HSE06 run on GaZn₃Ca (I4mm, No. 107), (100) slab, 4.2 Å film finished: workfunction = 3.44 eV
r2SCAN run on Cu₂Ni (P3̄m1, No. 164), (0001) slab, 12.2 Å film (remark: doubtful) finished: workfunction = 4.94 eV
r2SCAN+SOC run on PtMg₂SrGe (I4mm, No. 107), (100) slab, 8.8 Å film finished: workfunction = 3.43 eV
r2SCAN run on ScNi2P2 (I4/mmm), (100) surface, 7.4 Å film finished: workfunction = 4.27 eV
PBEsol run on Pb₄MgS₄Se (Imm2, No. 44), (100) slab, 6.1 Å film finished: workfunction = 4.13 eV
PBEsol run on RuK₂Br₆ (C2/m, No. 12), (110) slab, 11.7 Å film finished: workfunction = 5.58 eV
HSE06 run on PtV₂ (I4/mmm, No. 139), (101) slab, 12.9 Å film finished: workfunction = 4.46 eV
HSEsol run on Ni5SiSe2 (I4/mmm), sheet, 3 layers finished: workfunction = 4.94 eV